Simulation summary

atomic Ru adsorbed on Ru(0001) precovered with 5.9 P per nm², 1.02 nm² cell | optB88-vdW//rev-vdW-DF2 (remark: the same calculation in rev-vdW-DF2 missed its lab check on clean surfaces; the surface itself rearranges) | E_form relative to bulk Ru 0.41 eV | change in E_ads with respect to the pristine surface (positive = less strongly bound) -0.85 eV